Computed values

tetragonal Zn5Pd3 (P4/mmm, tetragonal) / r²SCAN / frequency of the lowest Γ-point optical mode 70 cm^-1 / maximum phonon frequency ω_max at the Gamma point (no NAC) 191 cm^-1
cubic FeMg3O4 (Pm-3m, cubic) / r2SCAN+U / frequency of the lowest Γ-point optical mode 210 cm^-1
niobium iron antimonide half-Heusler / r2SCAN+rVV10 / frequency of the lowest Γ-point optical mode 213 cm^-1 / highest Γ-point phonon frequency including LO–TO splitting 363 cm^-1
orthorhombic FeNd3O6 (Cmc2_1, orthorhombic) / r²SCAN / frequency of the lowest Γ-point optical mode 73 cm^-1
NiAs2O4 (P42/mbc) / r2SCAN+U / frequency of the lowest Γ-point optical mode 57 cm^-1
stoiberite (V2Cu5O10) / r2SCAN+U / frequency of the lowest Γ-point optical mode 35 cm^-1
Zr15VO32 (P1) / r2SCAN+U / frequency of the lowest Γ-point optical mode 86 cm^-1
monoclinic FeSrTeO6 (C2, monoclinic) / r²SCAN / frequency of the lowest Γ-point optical mode 123 cm^-1